DFT results

HSE06 ΔSCF on r²SCAN+rVV10 geometries run on fluorinated monoclinic HfO2(-111), with 18.3 F per nm², surface Hf atom (bonded to 3 O and 3 F, and to Cl of the adsorbate; 2.1 Å below the adsorbate-free surface's top heavy atom) beside intact adsorbed TiCl4, coverage 0.76 per nm² (remark: its lab check passed, but had no case like this; the surface is metastable, as it has a lower form; partly dissociated, with a bond stretched by over 18%; its calibration, in a metal, may not carry over; a bond of the surface opens; less sure for a transition metal in a compound) finished: Hf 4f7/2 binding energy (referenced to the vacuum level of the adsorbate-free surface, calibrated to one measured line) = 24.73 eV